DFT (PBE) predicts that Ag<sub>5</sub>Sr<sub>2</sub>Zn<sub>5</sub> (P6mm, #183) (remark: doubtful) has a mean density of states in a window of roughly ±0.4 eV centred on E<sub>F</sub> of 0.487 states/eV per atom. r2SCAN+rVV10 predicts that the point defect Cl<sub>S</sub> (site 1 of 3) in MoS<sub>3</sub>SeTa (P3m1, #156) (on 1 of 12 sublattice sites) has a mean density of states in a window of roughly ±0.4 eV centred on E<sub>F</sub> of 0.229 states/eV per atom. SCAN predicts that the point defect Mn<sub>Ir</sub> in Ga<sub>3</sub>Ir (P4<sub>2</sub>/mnm, #136) (x_Mn = 25%) has a mean density of states in a window of roughly ±0.4 eV centred on E<sub>F</sub> of 0.257 states/eV per atom. RPBE predicts that Fe substituting for Cr in rutile CrO2 (P42/mnm) (25% Fe) has a mean density of states in a window of roughly ±0.4 eV centred on E<sub>F</sub> of 0.527 states/eV per atom, a spin polarisation of the electronic states near the Fermi level of 7.29 %, a total spin magnetic moment of the cell of 7.864 Bohr magnetons and a maximum site-projected spin moment of 2.037 Bohr magnetons. DFT (PBEsol) gives the point defect Zr<sub>La</sub> in AgLaPb<sub>5</sub> (P4/mmm, #123) (on 1 of 4 sublattice sites) a mean density of states in a window of roughly ±0.4 eV centred on E<sub>F</sub> of 0.560 states/eV per atom. DFT (PBE) predicts that B2 MnV has a mean density of states in a window of roughly ±0.4 eV centred on E<sub>F</sub> of 0.501 states/eV per atom. DFT (PBEsol) gives HfMoAs2 (Imm2) a mean density of states in a window of roughly ±0.4 eV centred on E<sub>F</sub> of 0.277 states/eV per atom. DFT (PBE) gives C<sub>4</sub>Si<sub>3</sub>Ta (P3m1, #156) a mean density of states in a window of roughly ±0.4 eV centred on E<sub>F</sub> of 0.226 states/eV per atom. PBE+U predicts that AsInMo<sub>6</sub> (Pm-3, #200) has a mean density of states in a window of roughly ±0.4 eV centred on E<sub>F</sub> of 0.518 states/eV per atom. rSCAN gives the point defect Se<sub>As</sub> (site 2 of 2) in As<sub>2</sub>Ga<sub>3</sub>N (P3m1, #156) (on 1 of 8 sublattice sites) a mean density of states in a window of roughly ±0.4 eV centred on E<sub>F</sub> of 0.075 states/eV per atom. DFT (PBE) predicts that the (010) face of AlAu (P2<sub>1</sub>/m, #11) (8.7 Å thin film) has a mean density of states in a window of roughly ±0.4 eV centred on E<sub>F</sub> of 0.332 states/eV per atom. DFT-LDA predicts that the point defect As<sub>Si</sub> (site 1 of 3) in ordered NiGe<sub>0.25</sub>Si<sub>0.75</sub> (Pm, #6) (on 1 of 12 sublattice sites) has a mean density of states in a window of roughly ±0.4 eV centred on E<sub>F</sub> of 0.327 states/eV per atom. DFT (PBE) predicts that Zr substituting for Ta in TiTaC2 (P4/mmm) (1 in 8) (remark: doubtful) has a mean density of states in a window of roughly ±0.4 eV centred on E<sub>F</sub> of 0.277 states/eV per atom. DFT-LDA predicts that NbO<sub>4</sub>Ti (P-42<sub>1</sub>m, #113) has a mean density of states in a window of roughly ±0.4 eV centred on E<sub>F</sub> of 0.514 states/eV per atom. DFT-LDA predicts that BaNaP<sub>6</sub> (Cm, #8) has a mean density of states in a window of roughly ±0.4 eV centred on E<sub>F</sub> of 0.206 states/eV per atom. DFT (PBE) gives the point defect Co<sub>Ni</sub> in Fe<sub>2</sub>NiPt (Cmmm, #65) (x_Co = 12.5%) a mean density of states in a window of roughly ±0.4 eV centred on E<sub>F</sub> of 0.800 states/eV per atom, a spin polarisation of the electronic states near the Fermi level of -48.54 %, a total spin magnetic moment of the cell of 53.19 Bohr magnetons and a maximum site-projected spin moment of 2.778 Bohr magnetons.